Calculated properties

PBEsol slabs in finite fields gives iridium on BO₂-terminated BaZrO₃ strained by −2% with strontium and titanium incorporated at the dielectric surface a dead layer of 0.329 Å of SiO₂ and a capacitor's equivalent oxide thickness of 1.20 Å.

PBEsol slabs in finite fields gives the Pt/BaZrO₃ stack at a strain of −2% with BO₂ termination, Ti in the oxide's near-surface region and Ir inserted between metal and oxide a dead layer of 0.566 Å of SiO₂ and a capacitor's equivalent oxide thickness of 1.57 Å.

PBEsol slabs in finite fields gives Au on AO-ended BaZrO3 at +0% strain, with Ti in its skin a dead layer of -0.523 Å of SiO₂ and a capacitor's equivalent oxide thickness of 1.21 Å.

LDA gives Pt on BO2-ended BaZrO3 at −2% strain a dead layer of 0.357 Å of SiO₂ and an electron barrier of 1.33 eV.